Crystal	Symmetry	Method	Result
BaCu2Si	#12	SevenNet-l3i5 (machine-learned potential)	C44 10.21 GPa; Voigt-Reuss-Hill Poisson ratio ν_VRH 0.329; longitudinal sound speed in the polycrystalline material 3.995 km s⁻¹; polycrystalline transverse sound velocity 2.017 km s⁻¹; Debye temperature (elastic) 241.7 K
Ni2Pd4AgBi	P4/mmm	PET-OMat-S (machine-learned potential)	C44 54.69 GPa; maximum zone-centre vibrational frequency of the computational cell 197.8 cm-1; ΔE_mix vs. P4/mmm Pd6AgBi and P4/mmm Ni6AgBi 22.90 meV/atom; Voigt-Reuss-Hill Poisson ratio ν_VRH 0.370; longitudinal sound speed in the polycrystalline material 4.094 km s⁻¹; polycrystalline transverse sound velocity 1.859 km s⁻¹
Rb2PdH2	#139	PET-OMat-S (machine-learned potential)	C44 4.55 GPa; Voigt-Reuss-Hill Poisson ratio ν_VRH 0.260; longitudinal sound speed in the polycrystalline material 2.507 km s⁻¹; polycrystalline transverse sound velocity 1.429 km s⁻¹; Debye temperature (elastic) 162.8 K
TaNbVN3	#156	PET-OMAD-S (machine-learned potential)	C44 196.9 GPa; Voigt-Reuss-Hill Poisson ratio ν_VRH 0.225
W2MoSi5C8	#160	PET-OMAD-S (machine-learned potential)	C44 60.29 GPa; Voigt-Reuss-Hill Poisson ratio ν_VRH 0.318
Ti6CuTe2	#189	PET-MAD-S 1.6 (machine-learned potential)	C44 68.36 GPa; Voigt-Reuss-Hill Poisson ratio ν_VRH 0.286; longitudinal sound speed in the polycrystalline material 5.668 km s⁻¹; polycrystalline transverse sound velocity 3.101 km s⁻¹; Debye temperature (elastic) 395.5 K
Mg2GeSiAs4	I-4	MACE-MPA-0+D3(BJ) (machine-learned potential)	C44 34.43 GPa; maximum zone-centre vibrational frequency of the computational cell 382.1 cm-1; Voigt-Reuss-Hill Poisson ratio ν_VRH 0.353; longitudinal sound speed in the polycrystalline material 4.915 km s⁻¹; polycrystalline transverse sound velocity 2.343 km s⁻¹; Debye temperature (elastic) 272.6 K
MnRhAs	#186	PET-OMat-S (machine-learned potential)	C44 28.73 GPa; Voigt-Reuss-Hill Poisson ratio ν_VRH 0.400; longitudinal sound speed in the polycrystalline material 4.273 km s⁻¹; polycrystalline transverse sound velocity 1.742 km s⁻¹; Debye temperature (elastic) 235.8 K
Ca3NiIn3Ge2	#189	PET-OMat-S (machine-learned potential)	C44 42.86 GPa; Voigt-Reuss-Hill Poisson ratio ν_VRH 0.245; longitudinal sound speed in the polycrystalline material 4.130 km s⁻¹; polycrystalline transverse sound velocity 2.401 km s⁻¹; Debye temperature (elastic) 278.7 K
Pd3Tl2S2	R-3m	PET-OMAD-S (machine-learned potential)	C44 23.86 GPa; Voigt-Reuss-Hill Poisson ratio ν_VRH 0.348; longitudinal sound speed in the polycrystalline material 3.099 km s⁻¹; polycrystalline transverse sound velocity 1.496 km s⁻¹; Debye temperature (elastic) 186.4 K
Pt7AlGe2	I4/mmm	MACE-MPA-0 (machine-learned potential)	C44 68.43 GPa; Voigt-Reuss-Hill Poisson ratio ν_VRH 0.362; longitudinal sound speed in the polycrystalline material 4.172 km s⁻¹; polycrystalline transverse sound velocity 1.940 km s⁻¹; Debye temperature (elastic) 257.5 K
Hf2Zr2NbN5	#107	MACE-MPA-0 (machine-learned potential)	C44 86.17 GPa; Voigt-Reuss-Hill Poisson ratio ν_VRH 0.312; longitudinal sound speed in the polycrystalline material 6.579 km s⁻¹; polycrystalline transverse sound velocity 3.438 km s⁻¹; Debye temperature (elastic) 503.2 K
HfTa2MoC3	#160	SevenNet-l3i5 (machine-learned potential)	C44 81.28 GPa; Voigt-Reuss-Hill Poisson ratio ν_VRH 0.333; longitudinal sound speed in the polycrystalline material 5.333 km s⁻¹; polycrystalline transverse sound velocity 2.667 km s⁻¹; Debye temperature (elastic) 381.5 K
AgCuZnGeTe4	#82	PET-OMAD-S (machine-learned potential)	C44 26.01 GPa; Voigt-Reuss-Hill Poisson ratio ν_VRH 0.341
Rb2PdH4	#139	r²SCAN	C44 6.74 GPa; Voigt-Reuss-Hill Poisson ratio ν_VRH 0.298; longitudinal sound speed in the polycrystalline material 2.724 km s⁻¹; polycrystalline transverse sound velocity 1.461 km s⁻¹; Debye temperature (elastic) 175.3 K
Y3CuGa2Al3	#189	MACE-MPA-0 (machine-learned potential)	C44 67.58 GPa; Voigt-Reuss-Hill Poisson ratio ν_VRH 0.240; longitudinal sound speed in the polycrystalline material 5.274 km s⁻¹; polycrystalline transverse sound velocity 3.083 km s⁻¹; Debye temperature (elastic) 374.7 K
Fe2CoPd3Ni2	#160	MACE-MPA-0 (machine-learned potential)	C44 61.76 GPa; Voigt-Reuss-Hill Poisson ratio ν_VRH 0.328
AgCu7	#123	PET-OMat-S (machine-learned potential)	C44 66.86 GPa; Voigt-Reuss-Hill Poisson ratio ν_VRH 0.361; longitudinal sound speed in the polycrystalline material 4.521 km s⁻¹; polycrystalline transverse sound velocity 2.106 km s⁻¹; Debye temperature (elastic) 303.6 K
Ti4Pd4Zn	#139	PET-OMat-S (machine-learned potential)	C44 55.58 GPa; Voigt-Reuss-Hill Poisson ratio ν_VRH 0.372; longitudinal sound speed in the polycrystalline material 4.782 km s⁻¹; polycrystalline transverse sound velocity 2.161 km s⁻¹; Debye temperature (elastic) 290.4 K
BaPtZn	#187	MACE-MPA-0 (machine-learned potential)	C44 23.91 GPa; Voigt-Reuss-Hill Poisson ratio ν_VRH 0.324; longitudinal sound speed in the polycrystalline material 3.026 km s⁻¹; polycrystalline transverse sound velocity 1.546 km s⁻¹; Debye temperature (elastic) 172.2 K
MgSc4Ag	#123	PET-OMat-S (machine-learned potential)	C44 41.93 GPa; Voigt-Reuss-Hill Poisson ratio ν_VRH 0.305; longitudinal sound speed in the polycrystalline material 4.786 km s⁻¹; polycrystalline transverse sound velocity 2.535 km s⁻¹; Debye temperature (elastic) 296.3 K
ordered InAs0.8Sb0.2	#82	MACE-MPA-0 (machine-learned potential)	C44 27.56 GPa; Voigt-Reuss-Hill Poisson ratio ν_VRH 0.327; Vickers hardness (empirical model) 2.809 GPa; longitudinal sound speed in the polycrystalline material 3.682 km s⁻¹; polycrystalline transverse sound velocity 1.865 km s⁻¹; Debye temperature (elastic) 198.3 K
NaLiMgCoF6	#146	HSE06	C44 39.22 GPa; largest atomic spin magnetic moment 2.736 μB; ΔE_mix vs. R3 Li2MgCoF6 and R3 Na2MgCoF6 14.21 meV/atom; Voigt-Reuss-Hill Poisson ratio ν_VRH 0.289; longitudinal sound speed in the polycrystalline material 6.080 km s⁻¹; polycrystalline transverse sound velocity 3.310 km s⁻¹
SrAuCuGe2	#119	PET-OMat-S (machine-learned potential)	C44 17.06 GPa; Voigt-Reuss-Hill Poisson ratio ν_VRH 0.343; longitudinal sound speed in the polycrystalline material 3.467 km s⁻¹; polycrystalline transverse sound velocity 1.697 km s⁻¹; Debye temperature (elastic) 207.1 K